## Ca₂AgGe (Fm-3m, no. 225)
DFT-r2SCAN results
states at the Fermi level: 0.49 per eV per atom

## Nb₂RhPd₆ (C2/m, no. 12)
DFT-r2SCAN results
states at the Fermi level: 0.58 per eV per atom

## Sc₂MgRh₄Zn (R-3m, no. 166)
DFT-r2SCAN results
states at the Fermi level: 0.41 per eV per atom

## Hf2Zn3Ga (Fmmm)
DFT-r2SCAN results
states at the Fermi level: 0.37 per eV per atom